Calculated properties

When polar orthorhombic ZrO₂ (space group Pca2_1) with 6.25% of the cations replaced by La and 3.12% of the anions replaced by H (zero stress, single Zr₃₀La₂O₆₂H₂ SQS, homogeneous polarization switching via the tetragonal phase) is calculated with PBEsol (remark: the same calculation in r2SCAN+rVV10 missed its lab check; real films switch at far lower fields), the intrinsic coercive field from the maximum slope of the switching path, forward is 9.4 MV/cm and the Ec (intrinsic, max. path slope, backward) is 5.3 MV/cm.
We ran harmonic transition-state theory on r²SCAN+rVV10//rev-vdW-DF2 on the reaction SiH4* → SiH3* + H* on Ru(10-15) precovered with 8.9 O per nm² (1.35 nm² cell) (remark: the same calculation in rev-vdW-DF2 missed its lab check on clean surfaces' barriers; the layer rearranges into a higher form than its reference, and a lower one may exist; the search may have missed a lower arrangement of the layer; the saddle is mainly another motion than the bond's breaking) and found that its base-10 logarithm of the per-site reverse rate constant in s⁻¹ at 300 °C and unit coverages is 2.0 and its log10 of the reactive sticking coefficient at 300 °C, neglecting site blocking by the layer is 0.0.